Computed values

Calculations on orthorhombic ZrGeW2Si2 (Amm2, No. 38) with PET-OMAD-S (machine-learned potential) yield a compression modulus of 176 GPa. With r²SCAN, we obtain for trigonal Si4CGe3 (P3m1, No. 156) a compression modulus of 94 GPa. With r²SCAN, we obtain for Cs3SeO4F (I4/mcm) a compression modulus of 26 GPa. Calculations on Ti6CuP2 (P-62m) with PET-MAD-S 1.6 (machine-learned potential) yield a compression modulus of 147 GPa. With SevenNet-0 (machine-learned potential), we obtain for trigonal Ba2CaS3 (P-3m1, No. 164) a compression modulus of 45 GPa. With SevenNet-0 (machine-learned potential), we obtain for rhombohedral NiZn2Cu4 (R3m, No. 160) a compression modulus of 132 GPa. With PET-OMAD-S (machine-learned potential), we obtain for tetragonal AgTlSiSe4 (I-4, No. 82) a compression modulus of 31 GPa. With PET-MAD-S 1.6 (machine-learned potential), we obtain for Ti2WP2 (P4/mbm) (on the lattice of Ti2WB2) a compression modulus of 425 GPa.